DFT results

According to r2SCAN+SOC, a (100)-oriented InScSr surface (P4/nmm) (thickness t = 12.3 Å) has an E_vac − E_CBM of 3.14 eV.

At the HSE06 level, the (11-20) surface of InAl3P2Sb2 (R3m) (8.4 Å film) shows an E_vac − E_CBM of 3.93 eV.

At the LDA level, a (010)-oriented ordered In₀.₂₅Al₀.₇₅P surface (Cm) (thickness t = 7.9 Å) shows an E_vac − E_CBM of 3.96 eV.

At the r²SCAN level, a (010)-oriented ordered AlP₀.₆As₀.₄ surface (Cm) (thickness t = 3.9 Å) shows an E_vac − E_CBM of 3.62 eV.

At the r2SCAN+rVV10 level, a (001)-oriented orthorhombic calcium zirconium oxide surface (Pnma) (thickness t = 8.3 Å) shows an E_vac − E_CBM of 1.92 eV.

According to rVV10, a nanosheet of SnCu₂Cl₆ (R3) (2L) (remark: doubtful) has an E_vac − E_CBM of 5.79 eV.

According to HSE06, a (101̄0)-oriented Sn₂SrSe₃ surface (P3̄m1) (thickness t = 7.4 Å) has an E_vac − E_CBM of 4.25 eV.

At the r2SCAN+SOC level, a (112̄0)-oriented LuFrS₂ surface (R3̄m) (thickness t = 9.9 Å) shows an E_vac − E_CBM of 1.69 eV.

At the PBEsol level, a (100)-oriented InTlF₃ surface (I4/mmm) (thickness t = 4.3 Å) shows an E_vac − E_CBM of 3.23 eV.

At the HISS level, a (001)-oriented MgCa₂S₃ surface (Immm) (thickness t = 11.6 Å) shows an E_vac − E_CBM of 1.45 eV.

At the HSE12s level, a (100)-oriented zircon gadolinium orthovanadate surface (thickness t = 3.6 Å) shows an E_vac − E_CBM of 3.21 eV.

According to PBEsol, a (110)-oriented AlAgBaH₆ surface (F4̄3m) (thickness t = 5.4 Å) has an E_vac − E_CBM of 2.87 eV.

At the r²SCAN level, a (100)-oriented IrSiTe surface (P2₁/c) (thickness t = 5.8 Å) shows an E_vac − E_CBM of 5.15 eV.

At the r²SCAN level, a (001)-oriented AgDyTe₂ surface (P4̄2₁m) (thickness t = 4.7 Å) (remark: doubtful: the cell isn't fully relaxed) shows an E_vac − E_CBM of 5.63 eV.

At the PBEsol level, a (100)-oriented ordered Cd₀.₆Zn₀.₄S surface (Imm2) (thickness t = 5.9 Å) shows an E_vac − E_CBM of 3.97 eV.

At the HSE06 level, a (010)-oriented double perovskite OsFeCa₂O₆ surface (thickness t = 11.0 Å) (remark: doubtful) shows an E_vac − E_CBM of 4.25 eV.

At the r²SCAN level, a (010)-oriented AlIn₂NP₂ surface (Imm2) (thickness t = 7.9 Å) shows an E_vac − E_CBM of 4.17 eV.

According to WC, the (111) surface of Na2PdH6 (Fm-3m) (16.7 Å film) has an E_vac − E_CBM of 2.64 eV.

According to HISS+SOC, the (100) surface of Sc2In3GaN6 (C2/m) (4.8 Å film) has an E_vac − E_CBM of 3.95 eV.

At the r²SCAN level, a (100)-oriented MgFr₂F₄ surface (I4/mmm) (thickness t = 10.5 Å) shows an E_vac − E_CBM of 0.98 eV.

According to HISS, a nanosheet of MoWTa₂O₁₁ (R3m) (1L) (remark: doubtful) has an E_vac − E_CBM of 5.75 eV.

At the HSE06 level, a (112̄0)-oriented AlInAsSb surface (R3m) (thickness t = 4.3 Å) shows an E_vac − E_CBM of 3.43 eV.

At the HISS level, a (100)-oriented LaNaRb₂F₆ surface (I4/m) (thickness t = 6.3 Å) shows an E_vac − E_CBM of 1.14 eV.

At the HSE06 level, a (112̄0)-oriented LuCsTe₂ surface (P6₃/mmc) (thickness t = 4.4 Å) shows an E_vac − E_CBM of 2.28 eV.